Computed values

When a Ga atom (neighbours O at 1.85, 1.86 and 1.90 Å; nearest metal Zn at 3.08 Å; 2.06 Å from the defect) with the most spin in its sphere at an O vacancy (charge +1; the missing O was bonded to 1 In, 1 Ga and 1 Zn; nearest metals Ga at 2.1 Å, In at 2.1 Å, Zn at 2.5 Å, Zn at 3.2 Å and Ga at 3.4 Å) in amorphous mixed oxide of indium, gallium and zinc in the atomic proportions 1:3:6 is calculated with r²SCAN (remark: not checked against measurements; a learned potential made the glass; this method's Ga and In couplings were 30 to 70% too small in two measured radicals; the isotropic part lacks core polarization; this form is never the stable one in HSE06), the isotropic ⁶⁹Ga hyperfine coupling is 2525 MHz, the principal ⁶⁹Ga hyperfine value (smallest in size) is 2458 MHz, the principal ⁶⁹Ga hyperfine value (middle in size) is 2460 MHz and the principal ⁶⁹Ga hyperfine value (largest in size) is 2656 MHz.
We ran GGA-PBEsol on pseudomorphic W on Re(0001) (remark: the same calculation in r2SCAN+rVV10 missed its lab check on wetting; a layer relaxed to another structure in this method) and found that its energy per atom to bury the first monolayer under the substrate's top layer is 0.21 eV.
When Sn solute at the Σ13 (431)/[1̄11] symmetrical tilt grain boundary of bcc Mo (most stable site, one solute atom per 1.01 nm²) is calculated with r²SCAN, the shortest Sn-Mo distance from the solute is 2.78 Å, the Bader charge of the Sn solute is -0.13 e and the Voronoi volume of the Sn solute is 18.9 Å³.
When CO₂ on the (0001) surface of ruthenium precovered with 5.9 oxygen atoms per nm² (1.02 nm² cell) is calculated with RPBE//rev-vdW-DF2 (remark: the same calculation in rev-vdW-DF2 missed its lab check on clean surfaces; it binds differently on the clean surface), the change in adsorption energy from the clean surface (positive if weaker) is -0.20 eV.
We ran PBE0-D3(BJ)/SMD//B3LYP-D4 with 12 explicit outer waters on the aqueous equilibrium [Sr(H2O)9]²⁺ + C2H4NO2⁻ ⇌ [Sr(C2H4NO2)(H2O)7]⁺ + 2 H2O (ligand, in any protonation state: glycinate) (remark: the same calculation in ωB97M-V/SMD missed its lab check; the method's mean absolute error on like measurements is 2.2 log units) and found that its log10 of the binding constant at 25 °C is -1.8.
When the reaction [Ge(H₃SiO₄)(OH)₃] + H₄SiO₄ ⇌ [Ge(H₃SiO₄)₂(OH)₂] + H₂O in aqueous solution (ligand, in any protonation state: silicate) is calculated with ωB97M-V/C-PCM//B3LYP-D4 with no outer waters (remark: not checked against measurements, and ωB97M-V/SMD's mean absolute error on binding constants is 8.1 log units), the log10 of the equilibrium constant at 25 °C is 0.8.
When aniline adsorbed on (110) face of silicon in which every outermost atom carries one hydrogen atom (1.25 nm² cell) is calculated with optB88-vdW//r2SCAN+rVV10 (remark: not checked against measurements), the molecular adsorption energy (negative if bound) is -0.61 eV.
When an O atom (bonded to 3 In and 1 Zn; 3.42 Å from the defect) at an O vacancy holding one H (charge -1; as H on metal; the missing O was bonded to 3 In and 1 Zn; nearest metals In at 1.7 Å, Zn at 2.1 Å, In at 2.5 Å, In at 2.6 Å and In at 3.4 Å) in amorphous mixed oxide of indium, gallium and zinc in the atomic proportions 5:1:3 is calculated with r²SCAN (remark: not checked against measurements; a learned potential made the glass; it may ionize in a larger cell; metals trap two of the electrons, and in HSE06 such forms are almost never as stable as charge +1; without the cell's charged background, about 0.2 eV higher per unit of positive charge; with the core hole its sign may differ), the initial-state O 1s binding-energy shift (relative to its element's mean in the defect-free film) is 0.00 eV and the initial-state O 1s binding-energy shift (relative to the same atom without the defect) is -0.17 eV.